First-principles data

| compound | system | theory | remark | initial-state O 1s binding-energy shift (relative to its element's mean in the defect-free film) [eV] | initial-state O 1s binding-energy shift (relative to the same atom without the defect) [eV] |
|---|---|---|---|---|---|
| low-density a-InGaZnO4 (ρ = 4.75 g/cm³) | O atom (bonded to 2 In and 1 Ga; 3.67 Å from the defect) at an O vacancy (charge 0; the missing O was bonded to 2 In and 1 Zn; nearest metals In at 1.8 Å, Zn at 2.2 Å, In at 2.5 Å, Ga at 3.3 Å and In at 3.6 Å) | r2SCAN | not checked against measurements; a learned potential made the glass; includes a lasting rearrangement of the glass; with the core hole its sign may differ | 0.11 | 0.12 |